PBEsol predicts that Ga1 Mg1 Ni1 Sr1 in R3m has a calculated band gap of 0.00 eV.
PBEsol gives a nickel-for-silicon substitution (Ni_Si) (4-fold site) in Ca2 Mg1 Pt4 Si3 in P-4m2 (substituted fraction x = 1/12) a density of states within about 0.4 eV of the Fermi level of 0.530 states/eV per atom.